{"formula": "amorphous InGaZnO4", "case": "O atom (bonded to 3 In and 1 Zn; 3.74 Å from the defect) at interstitial H (charge -1; as H on metal; nearest metals In at 1.8 Å, Zn at 2.0 Å, Ga at 2.9 Å, Ga at 3.0 Å and Ga at 3.2 Å)", "xc": "LAK on r2SCAN geometries", "remark": "such values missed their lab check; a learned potential made the glass; usually not the lowest form at this charge; includes a lasting rearrangement of the glass", "quadrupole coupling C_Q of ¹⁷O [MHz]": -2.30}
{"formula": "Co–Nb pair (neutral atoms, isolated)", "case": "lowest electronic state found, relative to the separated-atom limit", "xc": "scalar-relativistic ωB97M-V", "remark": "not checked against measurements", "interaction energy (1.2 Å apart) [eV]": 33.28, "interaction energy (1.3 Å apart) [eV]": 18.38, "interaction energy (1.4 Å apart) [eV]": 9.521, "interaction energy (1.5 Å apart) [eV]": 4.465, "interaction energy (1.6 Å apart) [eV]": 1.713, "interaction energy (1.8 Å apart) [eV]": -0.286}